Computed values

Within PBEsol, the vacancy left by removing one Si atom from the Si-terminated (211) surface of CuAl$_2$-type Ta$_2$Si (surface atoms repositioned to the most stable arrangement identified in the cell of the ideal termination) (remark: not checked against measurements; this form of the face wouldn't be stable in equilibrium) is found to have an effective formation energy, measured from the perfectly stoichiometric bulk crystal at 300 °C of 0.18 eV. The reaction HfCp(NMe2)3 → C11H22HfN3* + H* (by C-H scission; HfCp(NMe2)3 = (cyclopentadienyl)tris(dimethylamido)hafnium) at a full inhibitor layer of methanethiol (bound by MeSH → CH3S* + ½ H2; 8.1 per nm²) on bare W(110) (1.48 nm² cell) was studied in r²SCAN+rVV10 (remark: not checked against measurements; a product has no bond to the surface, and might desorb), where its adsorbed-product state energy with respect to the isolated reactants equals 1.10 eV.